Compound  Symmetry  System  Method  Remark  Result
CuYBaSe3  Cmcm, no. 63  -  TASK  -  calculated excess of the least direct gap over the band gap in TASK 0.19 eV
SnCu2Se2S  Cmc2_1, no. 36  -  Boltzmann equation in r2SCAN  without scattering by electrons  ratio of the best direction's lattice thermal conductivity to the worst's at 300 K by the Boltzmann equation in r2SCAN 1.13; lattice thermal conductivity in its worst direction at 300 K by the Boltzmann equation in r2SCAN 5.21 W/(m K); mean lattice thermal conductivity at 300 K by the Boltzmann equation in r2SCAN 5.52 W/(m K)
Ga2TeS2  I41md  -  DD-RSH-CAM with spin-orbit coupling  -  calculated excess of the least direct gap over the band gap by DD-RSH-CAM 0.00 eV
Mg2CdS3  Cc  -  r2SCAN+rVV10  -  lattice thermal conductivity along a at 300 K by the Boltzmann equation in r2SCAN 7.81 W/(m K); lattice thermal conductivity along b at 300 K by the Boltzmann equation in r2SCAN 6.67 W/(m K); lattice thermal conductivity along c at 300 K by the Boltzmann equation in r2SCAN 8.16 W/(m K); free path beyond which half of the heat is carried at 300 K by the Boltzmann equation in r2SCAN 160.0 nm; mean lattice thermal conductivity with one isotope of each element at 300 K by the Boltzmann equation in r2SCAN 7.61 W/(m K); share of the heat-carrying phonons' scattering that is by four-phonon collisions at 300 K by the Boltzmann equation in r2SCAN 11.8 %
LuAgTe2  P3m1  -  r²SCAN  -  formation energy -0.98 eV/atom
GaZn2CuTe4  I-42m, no. 121  -  an optimally tuned hybrid (PBE-based, with a spin-orbit correction)  -  calculated excess of the least direct gap over the band gap, by the optimally tuned hybrid 0.00 eV
MoCuO4-III  -  -  r2SCAN+U  -  largest atomic moment 0.72 μB; magnetisation 0.00 T; lead of parallel spins over the best other order -12 meV per magnetic atom
Fe2Nb4N  Fd-3m, no. 227  -  r²SCAN  -  largest atomic moment 2.53 μB; magnetisation 0.56 T; size of the spin polarisation at Fermi level 49 %; lead of parallel spins over the best other order 93 meV per magnetic atom
MgSrGe  Pnma, no. 62  -  r²SCAN  -  bulk modulus 44 GPa
scheelite HfGeO4  -  gap: HSE06, wavelength: 589, thickness: 500  r2SCAN+rVV10 with independent particles and HSE06's gap, where absorption reaches 1 per μm  by direct transitions alone, 0.24 eV above the indirect gap  photon energy at which absorption reaches 1 per μm 6.49 eV
SrCs2P2O7(111) surface  C2/c, no. 15  -  r2SCAN+rVV10  -  surface energy 0.57 J/m2
Sn6Y2Li  Cmmm, no. 65  -  r²SCAN  -  bulk modulus 59 GPa
Hg4MgTe5  I-4m2, no. 119  -  r2SCAN+rVV10  -  formation energy -0.33 eV/atom
Sc2GeO5  C2/c  -  r2SCAN, of the electrons alone, at long wavelengths  -  birefringence 0.020; refractive index 1.916
La6Fe11Al3  I4cm  -  r²SCAN  -  volume 20.3 Å³/atom
Al2Ge2O7  C2/c  -  r2SCAN0  -  calculated least direct gap 7.04 eV; density 4.17 g/cm³; energy above competing phases 29 meV/atom